- surface reaction MoNBr3(ads) → MoNBr2(ads) + Br(ads) on the Mo/N-terminated (001) plane of β-Mo2N: harmonic transition-state theory on r²SCAN+rVV10//rev-vdW-DF2 (remark: the same calculation in rev-vdW-DF2 missed its lab check on barriers) lg(k_fwd/s⁻¹) at 200 °C 12.2, lg(k_fwd/s⁻¹) at 300 °C 12.2, lg(k_fwd/s⁻¹) at 400 °C 12.3, log10 of the reverse rate constant in s⁻¹ at 300 °C, per site at unit coverages 11.5
- dissociation of adsorbed Co(CO)3(NO) into adsorbed Co(CO)3 and NO on the Co/Si-terminated CoSi(100) surface bearing 5.1 CH3 per nm², 1.17 nm² cell: r²SCAN+rVV10//rev-vdW-DF2 (remark: the same calculation in rev-vdW-DF2 missed its lab check on clean surfaces' barriers; the barrier may be too high, as the path starts above the reactants' lowest state; the saddle has no imaginary mode on a rigid slab; the surface itself rearranges; the layer rearranges into a higher form than its reference, and a lower one may exist; any barrier to entering the layer is left out; the slab's lower magnetic state isn't used; further bonds break past the saddle) transition-state energy relative to the gas-phase reactant -1.84 eV